First-principles data

When a struck Si lattice atom in silicon (Si) in Fd-3m (bonded to 4 Si, 144-atom cell at 0 K, kicked about 3° off [311], 32° from pointing at a bonded neighbour, on a line that passes 1.2 Å from the Si atom 2.0 Å ahead) is calculated with r2SCAN molecular dynamics, the max. KE of any other atom (E<sub>PKA</sub> = 6.91 eV) is 2.5 eV, the max. KE of any other atom (E<sub>PKA</sub> = 9.95 eV) is 3.2 eV, the max. KE of any other atom (E<sub>PKA</sub> = 10.9 eV) is 3.4 eV, the max. KE of any other atom (E<sub>PKA</sub> = 11.9 eV) is 3.7 eV, the max. KE of any other atom (E<sub>PKA</sub> = 14.3 eV) is 4.3 eV and the max. KE of any other atom (E<sub>PKA</sub> = 17.2 eV) is 4.9 eV.
When gaseous GaCl2(OPh)⁺ (doublet, cation of: dichloro(phenoxo)gallium) is calculated with ωB97X-D3(BJ), the zero-point vibrational energy is 2.658 eV.
We ran DFT (PBEsol) on the band of the antisymmetric Mo-F stretch of F bonded to Mo (mixed with the wag of NH2 bonded to Si; motion of the slab's own bonds; 5 modes per cell) at the reacting site before the step N-MoF5* + N2H4 → N-MoF4(NHNH2)* + HF (earlier: MoF6 binds at N-H and loses F as HF; one surface proton had also moved) on β-Si<sub>3</sub>N<sub>4</sub>(0001) covered with NH<sub>2</sub> (6.0 nm⁻²) and NH (6.0 nm⁻²) (1.5 nm² cell) (remark: such values missed their lab check in r2SCAN+rVV10; less sure, as it couples to atoms that were held) and found that its mean harmonic wavenumber weighted by IR intensity is 546 1/cm.
We ran rev-vdW-DF2 on the bond scission CH<sub>3</sub>CH<sub>2</sub>OH(a) → CH<sub>2</sub>CH<sub>2</sub>OH(a) + H(a) on Ru(0001) with an ethylbenzene adlayer of 1.3 molecules/nm² (1.59 nm² cell, PhEt: ethylbenzene) (remark: this method missed its lab check on clean surfaces' barriers) and found that its activation energy from the adsorbed reactant is 0.84 eV and its reverse activation barrier from the separately adsorbed products is 0.93 eV.
We ran DFT-LDA on orthorhombic antipolar Hf<sub>0.5</sub>Zr<sub>0.5</sub>O<sub>2</sub> (space group No. 61, Pbca) containing gadolinium on 12.5% and niobium on 12.5% of its cation sites (stress-free, one quasi-random Hf12Zr12Gd4Nb4O64 cell) (remark: not checked against measurements) and found that its shortest pseudocubic lattice parameter is 4.994 Å, its intermediate pseudo-cubic cell parameter is 5.045 Å and its max(a<sub>pc</sub>, b<sub>pc</sub>, c<sub>pc</sub>) is 5.209 Å.
We ran r2SCAN ΔSCF on r2SCAN+rVV10 geometries on a C atom (bonded to 3 H and C; one of 3 alike) of intact adsorbed AlEt3 on clean (110)-oriented RuAl surface (coverage 1.00 per nm²) (remark: its lab check passed, but had no case like this) and found that its C 1s XPS peak position on a Fermi-referenced binding-energy scale calibrated with one measured line is 284.11 eV.
When Mg and V co-doped wurtzite AlN (4.17% and 2.08% of cation sites, respectively) (stress-free, one quasi-random Al45Mg2VN48 cell, lowest unconstrained path found for polarization reversal in 48 formula units) is calculated with DFT-LDA (remark: not checked against measurements), the ferroelectric switching energy barrier is 89.1 meV per formula unit.
When interstitial F at the Σ5 (310)[001] symmetric tilt grain boundary in CsCl-type IrAl (one solute atom per 0.85 nm²) is calculated with r2SCAN meta-GGA (remark: not checked against measurements), the solute-induced change in the work of separation per solute atom in the Rice-Wang model, lowest-energy site on either fracture surface (negative = embrittling) is -2.50 eV, the solute-induced change in work of separation, with the solute at its most stable site on either fracture surface is -0.47 J/m^2 and the free-surface segregation energy ΔE<sub>seg</sub>^FS in IrAl, relative to the solute on an interstitial bulk site, for the most stable site on either fracture surface (negative = segregation favored) is -6.56 eV.
We ran HSE06 on r2SCAN geometries on an O atom (bonded to 2 Ga and 1 Zn; 3.77 Å from the defect) at interstitial H (charge +1; as a hydroxyl; nearest metals Zn at 2.5 Å, In at 2.6 Å, Zn at 2.6 Å, Ga at 2.7 Å and Zn at 2.9 Å) in low-density amorphous InGaZnO<sub>4</sub> (5.53 g/cm³) (remark: such values missed their lab check; a learned potential made the glass; the structure isn't a minimum in HSE06; includes a lasting rearrangement of the glass) and found that its C_Q (e²qQ/h) of ¹⁷O is 6.45 MHz.
We ran r2SCAN+rVV10 on Pt(MeCp)Me3 adsorbed on bare β-Ga2O3(010) (coverage 0.73 per nm², intact) (remark: partly dissociated, with a bond stretched by over 18%; the surface is metastable, as it has a lower form) and found that its distortion energy of the surface on adsorption is 0.90 eV, its adsorbate deformation energy is 2.78 eV, its interaction energy of the strained adsorbate and surface in the distortion/interaction analysis is -5.39 eV and its nonlocal vdW term of the adsorption energy is -0.72 eV.
We ran r2SCAN+rVV10 on initially bare Si0.5Ge0.5(100), with buckled dimers (p(2×2)), after adsorbing 6.5 F per nm² (1.23 nm² cell) (remark: a rebuilt layer, which a real surface needn't reach; one random arrangement of the alloy; this method missed its lab check on level shifts) and found that its change in the vacuum level from the unmodified surface, with potentials aligned deep in the slab is 0.84 eV.
We ran B2GP-PLYP-D3(BJ)//ωB97X-D3(BJ) on the gas-phase ion-pair formation e⁻ + AlMe2(CH2Ph) → AlMe2⁺ + CH2Ph⁻ + e⁻ (remark: not checked against measurements) and found that its thermochemical onset at 0 K is 8.28 eV.